DFT results

formula, space group, case, theory, remark, local p-channel spin population (PAW-sphere projection) [electrons]
GaN, -, "complex of a calcium substitutional on gallium and an aluminum substitutional on gallium, charge +1, spin 1, about C1 symmetry, nucleus: N with 3 Ga at 1.96 to 1.98 Å and 1 Ca at 2.26 Å, 3.84 Å from the atom with the most spin", HSE06, -, 0.493
rutile SnO2, -, "calcium substitutional on tin, charge -1, spin 1/2, about Cs symmetry, nucleus: O with 2 Sn at 2.12 to 2.14 Å and 1 Ca at 2.37 Å, with the most spin", HSE06, -, 0.709
α-quartz GeO2, -, "yttrium substitutional on germanium, charge +1, spin 1, about C1 symmetry, nucleus: O with 1 Ge at 1.81 Å and 1 Y at 2.44 Å, 2.91 Å from the atom with the most spin", HSE06, "a lower, rearranged state exists; the ground state is unsure", 0.727
monoclinic ZrO2, "P2_1/c, No. 14", "complex of a tantalum substitutional on zirconium and a scandium substitutional on zirconium, charge -1, spin 1/2, about C1 symmetry, nucleus: O with 1 Zr at 2.02 Å, 1 Ta at 2.03 Å and 1 Sc at 2.17 Å, 2.03 Å from the atom with the most spin", HSE06, -, -0.001
rutile TiO2, P42/mnm, "Mn on Ti's site, charge 0, spin 3/2, about D2h symmetry, nucleus: O with 1 Mn at 1.90 Å and 2 Ti at 1.93 to 2.00 Å, 1.9 Å from the atom with the most spin, mean of 4 alike", HSE06, -, -0.005
α-Al2O3, R-3c, "Li on Al's site, charge -1, spin 1/2, about C1 symmetry, nucleus: O with 3 Al at 1.80 to 1.86 Å and 1 Li at 2.23 Å, 2.69 Å from the atom with the most spin", HSE06, -, 0.023
wurtzite AlN, P63mc, "Be on Al's site next to Ge on Al's site, charge +1, spin 1/2, about C1 symmetry, nucleus: N with 3 Al at 1.88 to 1.89 Å, with the most spin", HSE06, -, 0.488
MgO, -, "complex of a titanium substitutional on magnesium and a nitrogen substitutional on oxygen, charge +2, spin 1/2, about C2v symmetry, nucleus: O with 6 Mg at 2.09 to 2.16 Å, 2.91 Å from the atom with the most spin, mean of 2 alike", HSE06, -, 0.048
HfO2, "Pca2_1, No. 29", "complex of a silicon substitutional on hafnium and a magnesium substitutional on hafnium, charge -1, spin 1/2, about C1 symmetry, nucleus: O with 1 Si at 1.89 Å and 2 Hf at 2.09 to 2.21 Å, 2.19 Å from the atom with the most spin", HSE06, this charge is never the stable one; the electron may be partly the host's own, 0.210
α-quartz SiO2, P3221, "Hf on Si's site next to N on O's site, charge +2, spin 1/2, about C1 symmetry, nucleus: O with 2 Si at 1.58 to 1.64 Å, 2.76 Å from the atom with the most spin", HSE06, -, 0.017
hexagonal La2O3, -, "cobalt substitutional on lanthanum, charge +1, spin 5/2, about C3v symmetry, nucleus: O with 1 Co at 1.79 Å and 3 La at 2.62 to 2.70 Å, 1.79 Å from the atom with the most spin, mean of 3 alike", HSE06, -, 0.378
ZnO, -, "complex of a lithium substitutional on zinc and a copper substitutional on zinc, charge -1, spin 1/2, about Cs symmetry, nucleus: O with 1 Cu at 1.86 Å, 2 Zn at 1.94 Å and 1 Li at 2.03 Å, 1.86 Å from the atom with the most spin", HSE06, -, 0.094